| Compound | Space group | Case | Theory | Median MFP of heat-carrying phonons [nm] | Median heat-carrier speed [km/s] | Median lifetime of the phonons responsible for heat conduction [ps] |
|---|---|---|---|---|---|---|
| cadmium monoxide (CdO) | P3m1, no. 156 | at T = 300 K | r²SCAN | 24 | 1.6 | 14 |
| SrPt(BO3)2 | R-3, no. 148 | at T = 300 K | r²SCAN | 59 | 3.0 | 15 |
| copper manganese oxide CuMnO3 | P-1, no. 2 | at T = 600 K | r2SCAN+U | 24 | 3.7 | 5.4 |
| Sr2TiO4 | P21/c | at 300 K | r²SCAN | 15 | 2.7 | 4.6 |
| vanadium(IV) oxide (VO2) | P-1, no. 2 | at T = 300 K | r2SCAN+U | 18 | 3.7 | 4.1 |
| Mg6ZnVO8 | P4/mmm | at 600 K | r2SCAN+U | 52 | 5.1 | 12 |
| magnesium cobalt chromium sulfide Mg2Co3CrS8 | R-3m, no. 166 | at T = 300 K | r²SCAN | 140 | 3.5 | 31 |
| 3R-silver chromium dioxide | - | at T = 300 K | r2SCAN+U | 61 | 4.3 | 13 |
| strontium ruthenium niobium oxide Sr2RuNbO6 | I4/m, no. 87 | at T = 600 K | r²SCAN | 1.8 | 3.0 | 0.63 |
| PdSeO3 | P21/m | at 300 K | r2SCAN+rVV10 | 39 | 2.1 | 16 |
| Ca2MgAsP | Cmc2_1, no. 36 | at T = 600 K | r²SCAN | 14 | 2.8 | 4.4 |
| BaSrSn | Pnma | at 300 K | r²SCAN | 15 | 1.5 | 9.8 |